Calculated properties

[vdW-DF-cx] W2S3Se, sheet, +4% uniaxial strain along a shortest lattice vector, other dimensions held: strain-induced change in total energy = 19.14 meV/atom, uniaxial stress (tension positive) = 5.071 N/m
[DFT-HSE06] TiSeTe, freestanding sheet: calculated lowest direct bandgap = 1.331 eV
[DFT-r2SCAN] MgSiSb2 in P3m1: mass density = 3.987 g/cm3, average distance from each atom to its closest neighbor = 2.614 angstrom, a = 4.384 angstrom, length of lattice vector c = 7.404 angstrom, avg. NN distance at the Sb site (4 neighbors) = 2.717 angstrom
[DFT-r2SCAN] ZnAl7 in P4/mmm: compression modulus = 92 GPa